Simulation summary

Calculations on monoclinic BeNa₂I₃Br (space group Cm) (keeping the BeAg₂I₃Br lattice) with r2SCAN (remark: without LO-TO splitting) yield a highest Γ-point phonon frequency of 480 cm-1.
Calculations on orthorhombic RuB₂ (ε_biax = -1% in the (100) plane) with vdW-DF-cx yield an electronic DOS in a window of about ±0.2 eV centered on the Fermi energy of 0.228 states/eV per atom, a strain energy of 3.852 meV atom⁻¹ and an average in-plane normal stress (+ tensile, − compressive) of -6.663 GPa.
With MACE-MPA-0 (machine-learned potential), we obtain for trigonal Ga₄NP₂Sb (space group P3m1) (under uniaxial strain of +2% in the [11̄00] direction) a minimum optical phonon frequency ω_min at the Γ point (imaginary modes negative) of 41.67 cm-1.
Calculations on trigonal BaLaCu₂Bi₂ (space group P3̄m1) with HSE06 yield a cell volume per atom of 28.6 Å3/atom.
Calculations on TiRh4Zn2Ge (space group P4/mmm) with PBEsol yield a cell volume per atom of 13.4 Å3/atom.
Calculations on Co3Si (space group Fm-3m) with HSE06 yield a magnetization M of 1.14 μB/atom.
With PBEsol, we obtain for cubic BeO (space group Fm3̄m) (remark: without LO-TO splitting) a highest Γ-point phonon frequency of 99 cm-1. When BeO (bromellite, P63mc) is measured, the highest zone-centre phonon is 1097 cm⁻¹ (Raman).
With PBEsol+DMFT, we obtain for Sc2NbSiO7 (space group Cm) (on the lattice of Sc2NbVO7) a max. long-lived d moment (PM state) of 0.763 μ_B and a max. instantaneous d moment of 1.488 μ_B.